Simulation summary

With MACE-MPA-0+D3(BJ) (machine-learned potential), we obtain for a neutral Se-site vacancy in a sheet of tin diselenide (Se-rich environment, 36 atoms per supercell) a formation energy E$_f$ of 1.31 eV.
With SevenNet-0 (machine-learned potential), we obtain for neutral interstitial Li in lithium hexafluorobismuthate in R$\bar{3}$, No. 148 (32-site supercell, all Δμ = 0 relative to the elemental phases) a formation energy E$_f$ of -5.10 eV.
With PBE, we obtain for a neutral Hf-site vacancy in Pb$_2$MoHfS$_4$ in P$\bar{6}$m2, No. 187 (32-site supercell, all Δμ = 0 relative to the elemental phases) (remark: doubtful: it includes the strain energy of another functional's geometry) a formation energy E$_f$ of 4.29 eV.
Calculations on a neutral O-site vacancy (site 1 of 2) in Al$_3$GaO$_6$ in R3, No. 146 (40-site supercell, all Δμ = 0 relative to the elemental phases) with PBE yield a formation energy E$_f$ of 5.29 eV.
With PBEsol, we obtain for neutral C on the N site in Zr$_2$Hf$_2$C$_3$N in R3m, No. 160 (32-site supercell, all Δμ = 0 relative to the elemental phases) a formation energy E$_f$ of 2.08 eV.
With PBEsol, we obtain for a neutral Sn-site vacancy in SnNi$_3$ in P6$_3$/mmc, No. 194 (Sn-rich environment, 24 atoms per supercell) a formation energy E$_f$ of 3.61 eV.
With PBE, we obtain for a neutral Cu vacancy in La2AgCuSb4 in P-4m2 (32-atom cell, from the pure elements) a formation energy E$_f$ of 0.55 eV.
With vdW-DF, we obtain for neutral Se on the S site (site 1 of 3) in WNbS$_3$Se in P3m1, No. 156 (24-site supercell, all Δμ = 0 relative to the elemental phases) (remark: doubtful: it includes the strain energy of another functional's geometry) a formation energy E$_f$ of 0.92 eV.
Calculations on a neutral Sc-site vacancy (site 2 of 2) in InSc$_3$N$_4$ in P4/mmm, No. 123 (32-site supercell, all Δμ = 0 relative to the elemental phases) with PBEsol yield a formation energy E$_f$ of 9.60 eV.
Calculations on a neutral Si vacancy (site 5 of 9) in GeSi9 in Cm (30-atom cell, Si-rich) with LDA (remark: doubtful: it includes the strain energy of another functional's geometry) yield a formation energy E$_f$ of 3.58 eV.
With SevenNet-0+D3(BJ) (machine-learned potential), we obtain for a neutral As-site vacancy (site 2 of 3) in Ga$_5$As$_3$Sb$_2$ in Cm, No. 8 (30-site supercell, all Δμ = 0 relative to the elemental phases) a formation energy E$_f$ of 2.51 eV.
Calculations on a neutral S vacancy in Mo2SSe3 in P3m1 (24-atom cell, from the pure elements) with PBE+D3(BJ) yield a formation energy E$_f$ of 3.61 eV.